According to r²SCAN, an In atom (bonded to 6 O; 3.88 Å from the defect) at an O vacancy with one H 2.3 Å away (charge -1; as H on metal; the missing O was bonded to 2 In and 2 Ga; the metals nearest to the vacant site are In at 1.8 Å, Ga at 2.2 Å, In at 2.4 Å, Ga at 2.4 Å and In at 2.8 Å) in a-InGaZnO (In:Ga:Zn = 3:2:1) (remark: not checked against measurements; a learned potential made the glass; metals trap two of the electrons, and in HSE06 such forms are almost never as stable as charge +1; without the cell's charged background, about 0.2 eV higher per unit of positive charge; with the core hole its sign may differ) has an initial-state In 1s core-level binding energy shift relative to the In average in the defect-free film of -0.10 eV and an initial-state In 1s core-level shift (CLS) from the same atom's binding energy in the pristine structure of 0.22 eV.
At the r²SCAN level, an In atom (bonded to 5 O; to 6 O without the defect; 2.54 Å from the defect) at an O vacancy (charge 0; the missing O was bonded to 2 In and 1 Zn; nearest metals Zn at 1.7 Å, In at 2.1 Å, In at 2.5 Å, Zn at 2.7 Å and In at 3.0 Å) in amorphous In-Zn oxide (In:Zn = 5:1) (remark: not checked against measurements; a learned potential made the glass; it may ionize in a larger cell; with the core hole its sign may differ) shows an initial-state In 1s core-level binding energy shift relative to the In average in the defect-free film of 0.21 eV and an initial-state In 1s core-level shift (CLS) from the same atom's binding energy in the pristine structure of 0.67 eV.
According to r²SCAN, an In atom (bonded to 5 O; to 6 O without the defect; 2.13 Å from the defect) at an O vacancy (charge 0; the missing O was bonded to 3 In and 1 Ga; nearest metals In at 2.0 Å, In at 2.1 Å, In at 2.1 Å, Ga at 2.3 Å and Ga at 4.0 Å) in amorphous In-Ga oxide (In:Ga = 2:1) (remark: not checked against measurements; a learned potential made the glass; it may ionize in a larger cell; with the core hole its sign may differ) has an initial-state In 1s core-level binding energy shift relative to the In average in the defect-free film of 0.09 eV and an initial-state In 1s core-level shift (CLS) from the same atom's binding energy in the pristine structure of 0.39 eV.
According to r²SCAN, an In atom (bonded to 6 O; 3.84 Å from the defect) at an O vacancy (charge 0; the missing O was bonded to 2 In and 2 Zn; nearest metals Zn at 2.1 Å, Zn at 2.2 Å, In at 2.3 Å, In at 2.6 Å and Zn at 3.3 Å) in amorphous In-Zn oxide (In:Zn = 1:2) (remark: not checked against measurements; a learned potential made the glass; with the core hole its sign may differ) has an initial-state In 1s core-level binding energy shift relative to the In average in the defect-free film of -0.10 eV and an initial-state In 1s core-level shift (CLS) from the same atom's binding energy in the pristine structure of -0.06 eV.
At the r²SCAN level, an In atom (bonded to 4 O and 1 H; to 5 O without the defect; 2.13 Å from the defect) at an O vacancy holding one H (charge +1; as H on metal; the missing O was bonded to 2 In and 1 Zn; nearest metals In at 2.0 Å, Zn at 2.1 Å, In at 2.1 Å, Zn at 2.9 Å and Ga at 3.6 Å) in amorphous In-Ga-Zn oxide (In:Ga:Zn = 2:1:2) (remark: not checked against measurements; a learned potential made the glass; without the cell's charged background, about 0.2 eV higher per unit of positive charge; with the core hole its sign may differ) shows an initial-state In 1s core-level binding energy shift relative to the In average in the defect-free film of 0.05 eV and an initial-state In 1s core-level shift (CLS) from the same atom's binding energy in the pristine structure of 0.77 eV.
According to r²SCAN, an In atom (bonded to 6 O; 3.93 Å from the defect) at interstitial H (charge -1; as a hydroxyl; nearest metals Ga at 2.5 Å, Ga at 2.5 Å, Ga at 2.8 Å, In at 2.8 Å and In at 3.0 Å) in amorphous In-Ga-Zn oxide (In:Ga:Zn = 1:2:1) (remark: not checked against measurements; a learned potential made the glass; it may ionize in a larger cell; metals trap two of the electrons, and in HSE06 such forms are almost never as stable as charge +1; includes a lasting rearrangement of the glass; without the cell's charged background, about 0.2 eV higher per unit of positive charge; with the core hole its sign may differ) has an initial-state In 1s core-level binding energy shift relative to the In average in the defect-free film of 0.10 eV and an initial-state In 1s core-level shift (CLS) from the same atom's binding energy in the pristine structure of 0.21 eV.
At the r²SCAN level, an In atom (bonded to 6 O; 3.60 Å from the defect) at interstitial H (charge -1; as a hydroxyl; nearest metals Ga at 2.5 Å, In at 2.7 Å, Ga at 2.7 Å, In at 2.9 Å and Ga at 3.1 Å) in a-InGaZnO (In:Ga:Zn = 3:1:1) (remark: not checked against measurements; a learned potential made the glass; it may ionize in a larger cell; metals trap two of the electrons, and in HSE06 such forms are almost never as stable as charge +1; includes a lasting rearrangement of the glass; without the cell's charged background, about 0.2 eV higher per unit of positive charge; with the core hole its sign may differ) shows an initial-state In 1s core-level binding energy shift relative to the In average in the defect-free film of -0.06 eV and an initial-state In 1s core-level shift (CLS) from the same atom's binding energy in the pristine structure of -0.31 eV.
At the r²SCAN level, an In atom (bonded to 5 O; 3.25 Å from the defect) at an O vacancy (charge +2; the missing O was bonded to 3 In and 1 Zn; nearest metals In at 2.3 Å, In at 2.3 Å, In at 2.6 Å, Zn at 2.7 Å and In at 3.3 Å) in amorphous In-Zn oxide (In:Zn = 2:1) (remark: not checked against measurements; a learned potential made the glass; includes a lasting rearrangement of the glass; without the cell's charged background, about 0.2 eV higher per unit of positive charge; with the core hole its sign may differ) shows an initial-state In 1s core-level binding energy shift relative to the In average in the defect-free film of -0.08 eV and an initial-state In 1s core-level shift (CLS) from the same atom's binding energy in the pristine structure of -0.09 eV.